{"formula": "LuAlO3", "sg": "P21/m, monoclinic", "xc": "SCAN", "computed minimum direct band gap [eV]": 4.662}
{"formula": "La3Y3Li3Mg2Al", "sg": "Imm2, orthorhombic", "case": "on the lattice of La3Y3Zn3Mg2Al", "xc": "r²SCAN", "remark": "without LO-TO splitting", "ω_max(Γ) [cm⁻¹]": 310}
{"formula": "LaAuOS", "sg": "Cmme, orthorhombic", "xc": "mBJ", "CBM effective mass [m_0]": 1.68}
{"formula": "Nb5Ag", "sg": "Cmmm, orthorhombic", "case": "-3% uniaxial strain along [100]", "xc": "HSEsol", "volume per atom [Å^3/atom]": 17.1}